crystal  system  functional  remark  lower limit of log10 of the uptake rate on Si₃N₄ over that on SiO₂ at 150 °C  lower limit of log10 of the uptake rate on Si₃N₄ over that on SiO₂ at 250 °C  lower limit of log10 of the uptake rate on Si₃N₄ over that on SiO₂ at 350 °C  upper bound on log10(r_Si₃N₄/r_SiO₂) at 150 °C  upper bound on log10(r_Si₃N₄/r_SiO₂) at 250 °C  upper bound on log10(r_Si₃N₄/r_SiO₂) at 350 °C
amorphous Si₃N₄ surface with 4.3 NH₂ and 4.3 NH groups per nm², as against an amorphous SiO₂ surface with 4.1 OH groups per nm²  initial uptake of tricarbonyl(trimethylenemethane)ruthenium after the inhibitor acetylacetone (enol) (100 Pa; a full layer wherever it stays), precursor pressure at the surface 10 Pa  transition-state theory on rev-vdW-DF2//r2SCAN+rVV10 (no better than guessing on published processes)  this method missed its lab check on sticking probabilities; first steps on ideal surfaces, not a film's selectivity; one patch of a glass that a learned potential made; the limits are for a further step that takes 1 s or no time; the reference surface relaxed to a lower form; the slab has a lower form; this approach missed its lab check on selectivity  -6.4  -6.5  -5.2  -1.2  1.4  3.4